{"formula": "monoclinic Lu3YCa2O8", "sg": "Cm", "xc": "MACE-MPA-0 (machine-learned potential)", "S-wave velocity of the polycrystalline material [km s⁻¹]": 2.743, "Debye temperature from elastic constants [K]": 382.2}
{"formula": "tetragonal Ni2Pt4CoFe(100)", "sg": "I4/mmm", "case": "3.8 Å thin film", "xc": "DFT (PBEsol)", "mean NN distance [Å]": 2.511, "distance between the top and bottom atomic planes of the slab [Å]": 1.911, "minimum interatomic distance [Å]": 2.498}